Computed values

TiWO4 in P2_1 by HISS+SOC → theoretical smallest direct gap 0.638 eV
(100)-oriented double perovskite AuAgCs2Cl6 surface in I4/mmm, slab thickness = 14.4 Å by HISS+SOC → theoretical smallest direct gap 2.636 eV
(100)-oriented Al4GaPAs4 surface in Imm2, slab thickness = 8.0 Å by AM05 → theoretical smallest direct gap 1.271 eV
Li6NCl3 in P-3m1 by HSE12 → theoretical smallest direct gap 3.708 eV
BiSb2GaTe6 in Cm, sheet, 1 layer by HSE06+D3 → theoretical smallest direct gap 0.903 eV
lithium hexafluoroplatinate(IV) (Li2PtF6) in P4_2/mnm, (100)-oriented surface, slab thickness = 4.6 Å by HSE06 hybrid DFT → theoretical smallest direct gap 2.706 eV
TiGeTe6 in C2/m, isolated sheet, number of layers: 2 by optB86b-vdW → theoretical smallest direct gap 0.363 eV
Ca3VN3 in Cmcm by HSE06 hybrid DFT → theoretical smallest direct gap 1.880 eV